According to PBE, Si4GeC3 [P-43m] has an alloy formation enthalpy from the F-43m parent compounds SiC and SiGe of 403.0 meV atom⁻¹.
At the PBEsol level, the (101) surface plane of tetragonal Mn2LaSi2 [I4/mmm, tetragonal] (d_slab = 11.1 Å) shows a vacuum work function of 4.6 eV.
According to r²SCAN, the (11-20) surface of AgCu [P3m1] (6.9 Å film) has a vacuum work function of 4.2 eV.
According to PET-OMAD-S (machine-learned potential), tetragonal InBN2 [P-4m2, tetragonal] has an atomic volume of 10 Å^3/atom.
At the MACE-MPA-0 (machine-learned potential) level, the neutral point defect V_K (10-fold site) in rhombohedral ZnK4P2 [R-3m, rhombohedral] (28-atom supercell, referenced to the pure elements) shows a ΔE_f of 0.9 eV.
At the PBE level, a sheet of WMoS4 shows a valence band maximum below the vacuum level of 5.8 eV.
At the r²SCAN level, the point defect C_N (next to 3 In and 1 Sc) in trigonal ordered Sc0.5In0.5N [P3m1, trigonal] (substituted fraction x = 1/18) shows a net spin magnetic moment per cell of 1 Bohr magnetons and a highest spin moment of any atom of 0.483 Bohr magnetons.
At the PBEsol level, trigonal Zr2ScCN2 [P3m1, trigonal] shows an average DOS within approximately ±0.4 eV of the Fermi level of 0.201 states/eV per atom.
At the PBE level, Na3AgLi4S4 [P-43m] shows an atomic volume of 19 Å^3/atom.
At the PBE level, the (100) surface of MoGeSi [I4mm] (8.2 Å film) shows a vacuum work function of 4.7 eV.
At the MACE-MPA-0 (machine-learned potential) level, the (001) surface plane of monoclinic Sn2Ni3Cu2 [C2/m, monoclinic] (d_slab = 4.8 Å) shows a surface energy per unit area of 1.0 J/m2.
At the PBE level, the point defect Cu_Zn in trigonal zinc silicon nitride (ZnSiN2) [P3m1, trigonal] (substituted fraction x = 1/9) shows a lattice constant a of 3.058 Å, a unit-cell edge length c of 5.291 Å, an average distance from the dopant site to its 4 nearest neighbors of 2.000 Å and a volume change per atom of -0.583 %.
According to r²SCAN, rhombohedral Mg3CaTe8 [R-3, rhombohedral] has a calculated density of 5.038 g cm⁻³, an average nearest-neighbor distance ⟨d_NN⟩ of 2.849 Å, a lattice constant a of 10.18 Å, a unit-cell edge length c of 12.50 Å, an average distance d_avg from Mg to the 6 nearest atoms of 2.977 Å and an average distance d_avg from Ca to the 6 nearest atoms of 3.161 Å.
According to LDA, the neutral point defect V_N (next to 3 Hf and 3 Zr) in trigonal ordered Hf0.5Zr0.5N [P-3m1, trigonal] (32-atom simulation cell) has an average DOS within approximately ±0.4 eV of the Fermi level of 0.296 states/eV per atom.
At the PBE level, the point defect Cr_V in rutile vanadium(IV) oxide (substituted fraction x = 1/8) (remark: doubtful) shows an average DOS within approximately ±0.4 eV of the Fermi level of 0.506 states/eV per atom, a degree of spin polarisation around E_F of 84.50 %, a net spin magnetic moment per cell of 8.995 Bohr magnetons and a highest spin moment of any atom of 2.485 Bohr magnetons.
According to RPBE, a two-dimensional structure of titanium(III) bromide (TiBr3) has a highest spin moment of any atom of 1.137 Bohr magnetons.
According to PBE+D3(BJ), the neutral point defect V_S (next to 2 Hf and 1 Ti) in monoclinic ordered Hf0.5Zr0.25Ti0.25S2 [P2/m, monoclinic] (24-atom simulation cell) has a mean outward relaxation of the nearest neighbours around the defect of 0.101 Å and a displacement d_max of the most displaced host atom of 0.155 Å.
At the BLYP level, the (110) surface plane of ThSi2-type barium digermanide [I4_1/amd, tetragonal] (d_slab = 5.0 Å) (remark: doubtful: it includes the strain energy of another functional's geometry) shows a surface energy per unit area of 0.3 J/m2.
According to PBEsol, the neutral point defect V_Ce in hexagonal NiCeAs [P6_3/mmc, hexagonal] (24-atom supercell, referenced to the pure elements) has a ΔE_f of 3.6 eV.
At the PBEsol level, the (110) surface of L10 FePt [P4/mmm] (5.7 Å film) (remark: doubtful) shows a degree of spin polarisation around E_F of -52.11 %.
At the LDA level, cubic manganese disulphide (MnS2) [Pa-3, cubic] shows a total magnetic moment per atom of 0.3 Bohr magnetons per atom.
At the PBE+D3 level, Zn2PI [R3m] shows a CBM effective mass of 0.16 m0.
At the r²SCAN level, cubic yttrium hexaboride (YB6) [Pm-3m, cubic] shows an average DOS within approximately ±0.4 eV of the Fermi level of 0.120 states/eV per atom.
At the r²SCAN level, the (001) surface plane of C54 titanium disilicide (d_slab = 6.4 Å) shows an average DOS within approximately ±0.2 eV of the Fermi level of 0.807 states/eV per atom.
According to PBE+D3(BJ), a sheet of Bi2Sb2SeSTe4 has a hole effective mass (harmonic mean over directions) of 0.474 m0.
According to PBEsol, the (110) surface plane of tetragonal Al2CuAg [P4mm, tetragonal] (d_slab = 6.0 Å) (remark: doubtful: it includes the strain energy of another functional's geometry) has a surface energy per unit area of 1.2 J/m2.
According to PET-OMat-S (machine-learned potential), monoclinic SnTiSe4 [P2/m, monoclinic] (remark: doubtful: it includes the strain energy of another functional's geometry) has an enthalpy of formation of -0.7 eV/atom.
In experiments on AuSb2 (Pa-3), the formation enthalpy is -4.65 kcal/mol (298 K). According to PBE, cubic gold diantimonide (AuSb2) [Pa-3, cubic] has an enthalpy of formation of -0.1 eV/atom.
At the PBEsol level, the neutral point defect F_i in rhombohedral ZnHfO3 [R32, rhombohedral] (40-atom simulation cell) shows a displacement d_max of the most displaced host atom of 0.947 Å.
At the PBEsol level, the (110) surface plane of CsCl-type PdAl (d_slab = 6.5 Å) shows a vacuum work function of 4.8 eV.
At the PBE level, MgSnSiO5 [Amm2] shows an enthalpy of formation of -2.1 eV/atom.
At the PBEsol level, the (010) surface of GeSi4C [Cm] (5.4 Å film) shows a vacuum work function of 4.9 eV.